Computed values

[PBEsol on rescaled r2SCAN geometries] elemental ruthenium (Ru) (#194), interstitial H (H_{i}) diffusion (remark: the same calculation in r2SCAN missed its lab check on activation energies): Em along [001] (no ZPE) = 0.57 eV, ZPE-corrected migration barrier in the [001] direction (ZPE from r2SCAN) = 0.62 eV
[r2SCAN] copper dialuminide (CuAl2) (#140), interstitial Ar (Ar_{i}) diffusion (remark: not checked against measurements; the small cell strains the interstitial, raising its energy; the small cell strains the saddle, raising its energy): Em along [001] (no ZPE) = 0.29 eV, ZPE-corrected diffusion barrier along [001] = 0.29 eV